Simulation summary

Calculations on H_i–Zr_La in A-type lanthanum oxide (charge +1, spin 1/2, about C1 symmetry, nucleus: La with 7 O at 2.35 to 2.73 Å, 3.44 Å from the atom with the most spin) with PBEsol on HSE06 geometries (remark: hardly checked against measurements for such a metal; this charge is never the stable one; the isotropic part lacks core polarization) yield an isotropic part of the ¹³⁹La hyperfine tensor of 60.7 MHz and a lanthanum-139 axial hyperfine parameter b (with A∥ = a + 2b) of 4.85 MHz.
Calculations on Al on Hf's site next to La on Hf's site in HfZrO4 (Pc) (polar orthorhombic phase, Hf and Zr in alternate (001) planes, charge -1, spin 1/2, about C1 symmetry, nucleus: La with 8 O at 2.21 to 2.95 Å, part of the defect, 2.6 Å from the atom with the most spin) with r2SCAN on HSE06 geometries (remark: this charge is never the stable one; the isotropic part lacks core polarization) yield an isotropic part of the ¹³⁹La hyperfine tensor of 44.2 MHz and a lanthanum-139 axial hyperfine parameter b (with A∥ = a + 2b) of 17.6 MHz.